An In atom (bonded to 6 O; 2.67 Å from the defect) at interstitial H (charge -1; as a hydroxyl; nearest metals Ga at 2.5 Å, In at 2.7 Å, In at 2.9 Å, In at 2.9 Å and Zn at 3.0 Å) in amorphous InGaZnO4 was studied in HSE06 on r2SCAN geometries (remark: such values missed their lab check, which had only other elements; a learned potential made the glass; it may ionize in a larger cell; metals trap two of the electrons, and in HSE06 such forms are almost never as stable as charge +1; includes a lasting rearrangement of the glass), where its ¹¹⁵In quadrupole coupling C_Q (eQV_zz/h) equals -226 MHz.